RPBE//r²SCAN+rVV10 predicts that the reaction O-H* + O-AlCl2* → (O)2AlCl* + HCl (later ligand exchange; following O-H* + AlCl3 → O-AlCl2* + HCl; the grafted Al is bonded to one O and one OH of the surface) on OH/H-terminated Si(100)-(2×1), one of each per dimer, with all OH groups on the same side of the dimer row (1.18 nm² cell) (remark: not checked against measurements) has a reaction energy to the separated products of 1.07 eV, a ΔE(ads. products), pre-desorption reaction energy of 0.89 eV and an E_des (product) of 0.18 eV.
PBEsol on r²SCAN geometries gives Ir_i in amorphous HfO2 (mean over cells' lowest sites) (remark: not checked against measurements; a learned potential made the glass) a (+3/+1) thermodynamic transition level above the valence band edge of 1.39 eV and a (+1/−1) thermodynamic transition level above the valence band edge of 2.53 eV.
ωB97M-V//ωB97X-D3(BJ) gives the fragmentation pathway [WF2Cl3]⁺ → WF2Cl2 + [Cl]⁺ (gas phase) (remark: not checked against measurements) a dissociation energy (T = 0 K) of 7.45 eV.
rev-vdW-DF2 gives the band of the O-H stretch of OH bonded to Si (2 modes per cell) at the reacting site before the step O-H* + Si(nPr)Cl3 → O-SiCl3* + C3H8 on low-cristobalite SiO2(101) (single-silanol coverage: 4.9 nm⁻²) (1.6 nm² cell) a mean bond distance of the stretching bonds of 0.976 Å.
r²SCAN+rVV10 gives an O vacancy near the SiO2/strained-Si0.75Ge0.25(001) interface, strain set by Si (0.9 Å into the Si0.75Ge0.25 from interface 1, total charge 0, reaction: Si-Si + H2 → Si-H + H-Si) (remark: one path at one site in one model; not checked against measurements) an ETS − EFS of 2.01 eV.
r²SCAN+rVV10 gives HF adsorbed on amorphous Si3N4 (NH2: 4.3 nm⁻², NH: 4.3 nm⁻²) (coverage 0.86 per nm², intact) (remark: not checked against measurements; one small patch, and a learned potential made the glass; the surface is metastable, as it has a lower form) a ΔE_ads (negative means binding) of -1.00 eV.
r2SCAN gives the point defect S(C) in 4H-SiC (on the 2b site with 4 Si neighbours at a mean 1.88 Å) (remark: this charge state isn't settled) a nearest-neighbour S–Si distance, charge state 0 of 2.16 Å and a displacement of S from the lattice site in charge state 0 of 0.08 Å.
r2SCAN predicts that the antipolar Pbca phase of ZrO2 with Ca substituted on 3.12% of the cation sites and 1.56% of the O sites vacant for charge compensation (clamped to the polar phase's (111) plane at -2% biaxial strain, in its own lowest orientation, one quasi-random Zr31CaO63 cell) (remark: not checked against measurements) has a shortest lattice parameter of the pseudocubic cell of 5.022 Å, an intermediate edge length of the pseudocubic cell of 5.087 Å and a largest pseudocubic lattice parameter of 5.240 Å.
PBE0-D3(BJ)//ωB97X-D3(BJ) gives the reaction CrH2(g) + e⁻ → CrH⁻(g) + H(g) (remark: not checked against measurements; a ground state's spin is unsure) a 0 K thermochemical threshold energy of 1.59 eV.
r2SCAN gives monoclinic (P21/c) HfO2 with Lu on 18.8% of the cation sites and compensating vacancies on 4.69% of the O sites (stress-free, one quasi-random Hf26Lu6O61 cell) (remark: not checked against measurements) a calculated band-gap energy (counting any defect levels) of 4.1 eV.
RPBE ΔSCF on r²SCAN+rVV10 geometries predicts that a C atom (bonded to H, O and 2 C) of intact adsorbed AlMe2(OiPr) on Ru(0001), with a quarter layer of O in hcp hollows (2×2) (coverage 0.99 per nm²) (remark: not checked against measurements) has a core-level C 1s binding-energy shift (relative to C bonded to H, O and 2 C in gaseous AlMe2(OiPr), after adding the adsorbate-free surface's work function) of -1.28 eV.
ωB97M-V//r²SCAN+rVV10 gives the etch step *NH2 + *NH → *N + NH3(g) (NH3 forming from NH2 and a neighbouring NH; once the site has reacted with 3 HF) on clean AlN(10-10) slab (0.93 nm² cell) (remark: not checked against measurements; other bonds change too; the initial surface may have a lower form) an E_rxn to the separated products, best site found of 2.68 eV.